{"formula": "BaNb5O8", "sg": "P4/m, No. 83", "case": "biaxially strained by +0.75% in the (001) plane", "xc": "PET-OMAD-S (machine-learned potential)", "energy relative to the unstrained cell [meV/atom]": 1.567, "mean in-plane stress, positive in tension [GPa]": 2.590}
{"formula": "alpha-TiPt", "case": "+4.5% uniaxial deformation along [010]", "xc": "MACE-MPA-0 (machine-learned potential)", "energy relative to the unstrained cell [meV/atom]": 19.25, "uniaxial stress, positive in tension [GPa]": 7.544}
{"formula": "Pb2ZrTiO6", "sg": "Pmm2", "case": "+0.75% biaxial strain in the (001) plane", "xc": "MACE-MPA-0 (machine-learned potential)", "energy relative to the unstrained cell [meV/atom]": 0.334, "mean in-plane stress, positive in tension [GPa]": 0.444}
{"formula": "hexagonal Ta2N", "sg": "P-31m, No. 162", "case": "-2.4% uniaxial deformation along [1-100]", "xc": "HSE12", "remark": "doubtful", "energy relative to the unstrained cell [meV/atom]": 9.753}
{"formula": "Ir2Sn2SeS", "sg": "Pc, No. 7", "case": "+2.4% biaxial strain in (010), no Poisson relaxation", "xc": "SevenNet-0 (machine-learned potential)", "energy relative to the unstrained cell [meV/atom]": 16.17, "mean in-plane stress, positive in tension [GPa]": 5.112}
{"formula": "chalcopyrite ZnGeP2", "sg": "I-42d", "case": "+2% uniaxial strain along [110]", "xc": "r²SCAN", "energy relative to the unstrained cell [meV/atom]": 3.303, "uniaxial stress, positive in tension [GPa]": 2.669}
{"formula": "Sr2InBi5", "sg": "Cmmm, No. 65", "case": "+2.25% shear deformation between [100] and [010]", "xc": "PET-OMat-S (machine-learned potential)", "energy relative to the unstrained cell [meV/atom]": 0.776, "shear stress [GPa]": 0.345}
{"formula": "Zr2TiWSi4", "sg": "Pm, No. 6", "case": "+2.25% biaxial strain in (001), no Poisson relaxation", "xc": "PET-OMat-S (machine-learned potential)", "energy relative to the unstrained cell [meV/atom]": 18.91, "mean in-plane stress, positive in tension [GPa]": 7.788}
{"formula": "K4NiPdS4", "sg": "C2/m, No. 12", "case": "-3.6% biaxial strain in (001), no Poisson relaxation", "xc": "r²SCAN", "energy relative to the unstrained cell [meV/atom]": 17.71, "mean in-plane stress, positive in tension [GPa]": -3.536}
{"formula": "WV3O8", "sg": "Cmmm, No. 65", "case": "biaxially strained by -2% in the (001) plane", "xc": "PET-OMat-S (machine-learned potential)", "energy relative to the unstrained cell [meV/atom]": 7.730, "mean in-plane stress, positive in tension [GPa]": -5.819}
{"formula": "CdZnO2", "sg": "P3m1, No. 156", "case": "-1% uniaxial deformation along [1-100]", "xc": "MACE-MPA-0 (machine-learned potential)", "energy relative to the unstrained cell [meV/atom]": 0.359, "uniaxial stress, positive in tension [GPa]": -0.791}
{"formula": "Au2Ag6Bi", "sg": "Immm", "case": "+2.25% shear strain between [100] and [001]", "xc": "r²SCAN", "energy relative to the unstrained cell [meV/atom]": 1.095, "shear stress [GPa]": 0.812}
{"formula": "Pt3SSe3Te2", "sg": "Cm, No. 8", "case": "+2% biaxial strain in (001), no Poisson relaxation", "xc": "PET-OMat-S (machine-learned potential)", "remark": "doubtful: it relaxed to a cell whose proportions differ from the given one's by over 8%", "energy relative to the unstrained cell [meV/atom]": 9.772, "mean in-plane stress, positive in tension [GPa]": 3.255}
{"formula": "Zr3SSe3Te2", "sg": "P3m1, No. 156", "case": "+2.4% biaxial strain in (0001), no Poisson relaxation", "xc": "r2SCAN+D3(BJ)", "energy relative to the unstrained cell [meV/atom]": 10.37, "mean in-plane stress, positive in tension [GPa]": 2.514}
{"formula": "NbAs2", "sg": "C2/m", "case": "-3% biaxial strain in the (100) plane", "xc": "PBEsol", "energy relative to the unstrained cell [meV/atom]": 28.07, "mean in-plane stress, positive in tension [GPa]": -8.672}
{"formula": "HfZrTi2Se8", "case": "atomically thin sheet, uniaxial strain εyy = -0.5%, y in-plane and ⊥ shortest lattice vector", "xc": "r²SCAN", "energy relative to the unstrained cell [meV/atom]": 0.267, "uniaxial stress, positive in tension [N/m]": -0.365}
{"formula": "CaV2O6", "sg": "C2/m, No. 12", "case": "biaxially strained by +2.4% in the (001) plane", "xc": "SevenNet-0 (machine-learned potential)", "remark": "doubtful: it relaxed to a cell whose proportions differ from the given one's by over 8%", "energy relative to the unstrained cell [meV/atom]": 3.897, "mean in-plane stress, positive in tension [GPa]": 1.614}
{"formula": "epsilon-CoSi", "case": "biaxially strained by -1.5% in the (110) plane", "xc": "MACE-MPA-0 (machine-learned potential)", "energy relative to the unstrained cell [meV/atom]": 7.435, "mean in-plane stress, positive in tension [GPa]": -7.559}
{"formula": "Cd3S2Te", "sg": "Cm, No. 8", "case": "biaxially strained by +3% in the (001) plane", "xc": "Stillinger-Weber (force field)", "energy relative to the unstrained cell [meV/atom]": 16.39, "mean in-plane stress, positive in tension [GPa]": 3.073}
{"formula": "Y4SeTe5", "sg": "C2/m, No. 12", "case": "biaxially strained by +1.2% in the (010) plane", "xc": "MACE-MPA-0 (machine-learned potential)", "energy relative to the unstrained cell [meV/atom]": 1.932, "mean in-plane stress, positive in tension [GPa]": 0.731}
{"formula": "Sn9Si2C", "sg": "P3m1, No. 156", "case": "-1.6% uniaxial deformation along [1-100]", "xc": "PET-MAD-S 1.6 (machine-learned potential)", "energy relative to the unstrained cell [meV/atom]": 1.251, "uniaxial stress, positive in tension [GPa]": -0.886}
{"formula": "Hf3Si3N8", "sg": "R3, No. 146", "case": "biaxially strained by +3% in the (0001) plane", "xc": "MS2", "energy relative to the unstrained cell [meV/atom]": 16.29, "mean in-plane stress, positive in tension [GPa]": 7.147}
{"formula": "Cd3Zn4SSe6", "sg": "Cm, No. 8", "case": "+1.5% uniaxial deformation along [010]", "xc": "Stillinger-Weber (force field)", "energy relative to the unstrained cell [meV/atom]": 1.544, "uniaxial stress, positive in tension [GPa]": 1.374}
{"formula": "Al2InGa5As7Sb", "sg": "Pm, No. 6", "case": "+1% [001] uniaxial strain, lateral dimensions fixed", "xc": "r²SCAN", "energy relative to the unstrained cell [meV/atom]": 0.893, "uniaxial stress, positive in tension [GPa]": 1.251}
{"formula": "C18H14O2Se2", "sg": "P-1", "case": "+0.75% biaxial strain in the (010) plane", "xc": "r2SCAN+D3(BJ)", "energy relative to the unstrained cell [meV/atom]": 0.068, "mean in-plane stress, positive in tension [GPa]": 0.144}
{"formula": "Fe3As2O8", "sg": "P-1, No. 2", "case": "biaxially strained by +2% in the (001) plane", "xc": "PET-OMat-S (machine-learned potential)", "energy relative to the unstrained cell [meV/atom]": 3.376, "mean in-plane stress, positive in tension [GPa]": 2.121}
{"formula": "chalcopyrite ZnSnAs2", "case": "biaxially strained by +1.5% in the (001) plane", "xc": "PET-OMat-S (machine-learned potential)", "energy relative to the unstrained cell [meV/atom]": 2.596, "mean in-plane stress, positive in tension [GPa]": 1.035}
{"formula": "LaPdSi2", "sg": "Cmcm, No. 63", "case": "+2.25% biaxial strain in (001), no Poisson relaxation", "xc": "r²SCAN", "remark": "doubtful", "energy relative to the unstrained cell [meV/atom]": 14.61}
{"formula": "Sn2H2Cl4", "sg": "P21/c, No. 14", "case": "biaxially strained by +1% in the (001) plane", "xc": "rVV10", "energy relative to the unstrained cell [meV/atom]": 0.218, "mean in-plane stress, positive in tension [GPa]": 0.144}
{"formula": "Sb2Se2Te", "sg": "R-3m", "case": "-2% uniaxial strain along [0001]", "xc": "r2SCAN+D3(BJ)", "energy relative to the unstrained cell [meV/atom]": 1.145, "uniaxial stress, positive in tension [GPa]": -0.652}
{"formula": "CuBS2", "sg": "I-42d", "case": "+2.25% shear strain between [110] and [001]", "xc": "PBEsol", "energy relative to the unstrained cell [meV/atom]": 1.861, "shear stress [GPa]": 1.923}
{"formula": "InAl7N2P6", "sg": "Pmm2, No. 25", "case": "+2.4% [010] uniaxial strain, lateral dimensions fixed", "xc": "PET-OMAD-S (machine-learned potential)", "energy relative to the unstrained cell [meV/atom]": 5.749, "uniaxial stress, positive in tension [GPa]": 4.166}